Simulation summary

| Formula | Symmetry | System | Method | Remark | Result |
|---|---|---|---|---|---|
| 4H-SiC | P63mc | Cl on C's site next to P on C's site, 4H polytype, charge -1, C1 symmetry, local vibrational mode: the 2nd highest of 2, in a phonon gap | r2SCAN meta-GGA | - | KE(defect P)/KE(mode) 0.45; fraction of the mode's kinetic energy on a Si atom 2.12 Å from the defect's P atom (larger fraction of 2 such atoms) 0.22; fraction of the mode's kinetic energy on a Si atom 2.12 Å from the defect's P atom (smaller fraction of 2 such atoms) 0.21; angle between the c axis and the displacement of the defect P atom 88 deg |
| CsCl-type NiAl Σ75 (3 -4 0)/(2 -11 10) asymmetric grain boundary (θ = 52.2°) with O solute atoms | - | lowest-energy solute arrangement identified, 3.25 per nm² | LAK + Landauer transport | the same calculation in r2SCAN missed its lab check on pure metals' clean boundaries; a lower structure may exist; may depend on the cell's size; may not be converged | RA 1.08 fΩ m²; mean reflection coefficient for electrons arriving from the (3 -4 0) grain 52.3 %; mean reflection coefficient for electrons arriving from the (2 -11 10) grain 52.8 %; Landauer conductance divided by cross-sectional area 0.4882 ×10¹⁵ S/m² |
| scission of the Si-N bond of Si(NHSiH3)2(OH)-NHSiH3 (a Si3N4 model cluster) by OH⁻ in aqueous solution | - | with 3 extra explicit water molecules and 1 M etchant, via an associative route | ωB97M-V/C-PCM//B3LYP-D4 | this method missed its lab check; ωB97M-V's Si-N barriers are far below those from measured etch rates | ΔG‡(25 °C, largest rise from reactants or any earlier minimum) 59.5 kJ/mol; log10 of the Eyring rate constant per bond (s⁻¹) at 25 °C and 1 M etchant 2.4 |
| wurtzite-type AlN with gallium substituted on 16.7% and lutetium on 16.7% of the cation sites | - | stress-free, Al32Ga8Lu8N48 SQS supercell, one configuration | r2SCAN+rVV10 | - | crystal volume per cation-sublattice site 22.82 Å^3; lattice parameter ratio c/a 1.582; mean u parameter 0.3849 |
| gaseous WSCl4 | - | name: tetrachlorosulfidotungsten | binary-encounter-Bethe (BEB) theory on Hartree-Fock orbitals with an ωB97M-V threshold | not checked against measurements; Hartree-Fock's electronic state may differ from DFT's | total electron ionization cross section at 100 eV 18.3 Å²; total electron ionization cross section at 200 eV 14.3 Å²; total electron ionization cross section at 500 eV 8.25 Å²; total electron ionization cross section at 1000 eV 4.96 Å² |
| indium phosphide (InP) | - | migration of the Cl interstitial, path: the lowest for long-range travel, charge +1 | HSE06 hybrid DFT | the same calculation in r2SCAN missed its lab check | pressure derivative of the migration barrier, dE_m/dP 3.0 Å^3; dE_m/dε for in-plane biaxial strain, (001) plane (ε > 0 in tension, min. over orientations) -34 meV/%; rate of change of the diffusion barrier with equibiaxial tensile strain in the (001) plane, highest value over orientations 32 meV/%; (∂Em/∂ε)_min over orientations, uniaxial stress along [110], tension positive -17 meV/%; highest change in migration barrier per unit tensile strain over all orientations, uniaxial stress along [110] 38 meV/% |
| indium gallium oxide (amorphous, 2 In per 1 Ga) | - | In atom (bonded to 5 O at 2.08 to 2.24 Å), sample 1, generated by quenching, no defect introduced | r2SCAN meta-GGA | such values missed their lab check, which had only other elements; a learned potential made the glass | C_Q(¹¹⁵In) 195 MHz; electric field gradient asymmetry parameter 0.26 |
| indium gallium oxide (amorphous, 1 In per 1 Ga) | - | O atom (bonded to 2 In and 1 Ga; 3.34 Å from the defect) at an O vacancy (charge 0; the missing O was bonded to 1 In and 2 Ga; nearest metals Ga at 1.4 Å, Ga at 1.6 Å, In at 2.6 Å, In at 3.8 Å and In at 3.9 Å) | HSE06 on r2SCAN geometries | such values missed their lab check; a learned potential made the glass | ¹⁷O C_Q 3.83 MHz |
| monoclinic HfO2 | - | V_O-Mg_Hf pair, charge +1, spin 1/2, on the O site with 3 Hf at a mean 2.08 Å, about C1 symmetry, nucleus: Hf with 7 O at 2.08 to 2.29 Å, 3.88 Å from the atom with the most spin | HSE06 hybrid DFT | this charge is never the stable one; the isotropic part lacks core polarization | isotropic hyperfine coupling constant of ¹⁷⁷Hf -2.16 MHz; ¹⁷⁷Hf anisotropic hyperfine parameter b (A∥ = a + 2b) -0.06 MHz |
| acetylacetone (enol) adsorbed on bare β-Ga2O3(010) | - | undissociated, 0.73 molecules/nm² | r2SCAN+rVV10 | the surface is metastable, as it has a lower form; at best metastable, as a reacted form is lower in r2SCAN+rVV10; a bond of the surface opens | substrate deformation energy E_def,sub 2.94 eV; adsorbate preparation energy 3.36 eV; interaction energy (E_int) of the distorted fragments, adsorbate and surface -8.59 eV; adsorption energy contribution from nonlocal vdW correlation -0.49 eV |
| gaseous Si(CF3)F | - | name: fluoro(trifluoromethyl)silicon | CCSD(T)//ωB97X-D3(BJ) | not checked against measurements | vertical ionization energy 10.44 eV; adiabatic IE 9.86 eV; VEA 1.18 eV; first VDE of the corresponding monoanion 1.55 eV |
| GeH3-SnH3 + CH3C(O)OOH reaction in water (Ge-Sn bond oxidation, cluster model of GeSn) | - | single-step oxidation in 1 M etchant, 3 extra water molecules treated explicitly | ωB97M-V/SMD//B3LYP-D4 | this method missed its lab check; the change with temperature is unreliable; B3LYP-D4 and ωB97M-V disagree, so the saddle may be misplaced; probably too high, as this functional overestimates saddles with a long O-O bond | ΔG‡(80 °C, largest rise from reactants or any earlier minimum) 147.6 kJ/mol; log10 of the Eyring rate constant per bond (s⁻¹) at 80 °C and 1 M etchant -9.0 |
| a-Si3N4 with an areal density of 4.3 per nm² for NH2 and 4.3 per nm² for NH | - | reaction [C4H7O2]* + Ru(EtCp)2 → EtCp* + [C4H7O2]Ru(EtCp) (Ru(EtCp)2 = bis(ethylcyclopentadienyl)ruthenium) at a full inhibitor layer of butanoic acid (bound by nPrCOOH + NH2* → C4H7O2* + NH3; 4.3 per nm²), less one molecule per cell,, A = 1.16 nm², P = 10 Pa | transition-state theory on r2SCAN+rVV10 | not checked against measurements; from a constrained structure, not a true saddle; its edge-sharing tetrahedra may be unusually reactive; one patch of a glass that a learned potential made; the slab has a lower form; with estimated vibrations | lg(A/s⁻¹) for the forward reaction of the adsorbed reactant, T = 250 °C 12.9; common logarithm of the forward reaction rate coefficient (per second, from the adsorbed state) at 250 °C -38.0 |
| gas-phase ion-pair formation e⁻ + InH(NMe3) → InH⁻ + NMe3⁺ + e⁻ | - | - | B2GP-PLYP-D3(BJ)//ωB97X-D3(BJ) | not checked against measurements | 0 K thermochemical limit for the reaction 8.06 eV |
| HiPr-amd adsorbed on Co/Si-terminated CoSi2(110) | - | HiPr-amd: N,N'-diisopropylacetamidine | RPBE//rev-vdW-DF2 | the same calculation in rev-vdW-DF2 missed its lab check | adsorption energy, with more negative values meaning stronger binding 0.37 eV; formation energy E_f with respect to gaseous CH4, NH3 and H2 8.62 eV |
| H2Se on clean Si(100)-p(2×2) with buckled dimers | - | coverage 0.85 per nm², reacted: split into SeH (on Si) and H (on Si), 1 Se-H bond opened | r2SCAN+rVV10 | this method missed its lab check | ΔE_ads, reactive, from the gas phase (exothermic < 0) -2.49 eV |